{"formula": "AuZn6Ga2", "sg": "Immm", "xc": "DFT (r2SCAN)", "reflection dip wavelength λ_dip [nm]": 520, "dip reflectivity R_dip [%]": 65}
{"formula": "Ba2PtSi", "sg": "P21/m, No. 11", "xc": "DFT (r2SCAN)", "reflection dip wavelength λ_dip [nm]": 420, "dip reflectivity R_dip [%]": 36}
{"formula": "TaNbAl2", "sg": "P4/mmm, No. 123", "xc": "DFT (r2SCAN)", "reflection dip wavelength λ_dip [nm]": 420, "dip reflectivity R_dip [%]": 44}
{"formula": "Zr5Ga2Bi2", "sg": "Cmce", "xc": "DFT (r2SCAN)", "reflection dip wavelength λ_dip [nm]": 420, "dip reflectivity R_dip [%]": 40}